DFT results

otherwise chlorine-terminated Si(001)-2×1 surface, reaction CH3* + H* → CH4(g) (recombinative desorption) at the two atoms of one dimer (Ge-CH3 and Ge-H), 2.36 nm² supercell; transition-state theory on RPBE//r2SCAN+rVV10 (remark: r2SCAN+rVV10 missed its lab check on barriers); log10 of the barrier-crossing rate constant (k in s⁻¹) at 400 °C -2.6; log10 of the barrier-crossing rate constant (k in s⁻¹) at 600 °C 1.2; log10 of the barrier-crossing rate constant (k in s⁻¹) at 800 °C 3.5; log10 of the barrier-crossing rate constant (k in s⁻¹) at 1000 °C 5.2
diamond (carbon), As_i center, charge state +1, 2 unpaired electrons; DFT-PBEsol (remark: from a small supercell, whose images affect the defect strongly); distance between As and its nearest C neighbour 1.72 Å; spring constant for stretching between arsenic and the closest carbon atom 32.8 eV/Å²; arsenic–carbon separation for the 2nd to 3rd closest neighbouring carbon atoms 1.76 Å; radial force constant kr between As and each of the 2nd to 3rd closest neighbouring C atoms 29.5 eV/Å²; As–C distance (4th nearest C atom) 1.78 Å; bond-stretching force constant k between As and its 4th closest C atom 27.0 eV/Å²